Calculated properties

[LDA] Cs2PbClI3Br2 (Fmm2): formation enthalpy = -1.38 eV/atom
[LDA] HfTh2O3I6 (Cm): orientationally averaged effective hole mass (harmonic average) = 0.406 m_e, ΔH_mix relative to ThOI2 (R3m) and HfOI2 (R3m) = 16.86 meV per atom
[HSE06] SnZrCl6 (R-3): atomic volume = 29.2 Å^3/atom
[mBEEF] InAl3Sb4 (P-43m), under an applied pressure of 1 GPa: atomic volume = 30.1 Å^3/atom
[r2SCAN] CoCr2SnO6 (R3): crystal density = 6.016 g cm⁻³, mean nearest-neighbour distance = 1.984 Å, cell length a = 5.130 Å, unit-cell edge length c = 13.72 Å, mean distance d_avg of the 6 nearest atoms from the Co site = 2.114 Å
[HSE06] Y2SbSe (R-3m): electronic DOS in a window of about ±0.2 eV centered on the Fermi energy = 0.330 states/eV per atom, mean magnitude of the group velocity on the Fermi surface = 7.327 10⁵ m/s
[r2SCAN] PdCuZn4 (C2/m): electronic DOS in a window of about ±0.2 eV centered on the Fermi energy = 0.262 states/eV per atom, orientationally averaged unscreened plasma frequency = 8.381 eV, direction-averaged ρλ = 8.275 10⁻¹⁶ Ω m²
[PBEsol] Ba2NaAuO4 (P4/mmm): static relative permittivity = 15.7
[MS1] WAl (Fd-3m): electronic DOS in a window of about ±0.4 eV centered on the Fermi energy = 0.336 states/eV per atom, orientationally averaged unscreened plasma frequency = 3.198 eV, direction-averaged ρλ = 26.24 10⁻¹⁶ Ω m², relative energy E_rel (reference: P4/nmm structure) = 62.76 meV per atom
[PBEsol] Al4GaN3O3 (Pmm2): ⟨ε∞⟩ = 3.784, n_avg (long-wavelength limit, mean over directions) = 1.945
[HSE06] LuBrI2 (P21/m), fixed LaBrI2 cell: theoretical Eg = 2.88 eV
[r²SCAN50+SOC] AlSb3Nb4O16 (P1) (remark: doubtful: the cell isn't fully relaxed): theoretical lowest direct bandgap = 6.149 eV